Simulation summary

| Formula | Space group | Method | DOS near E_F (about ±0.4 eV) [states/eV per atom] |
|---|---|---|---|
| MgOSe | R3m | GGA-PBEsol | 0.714 |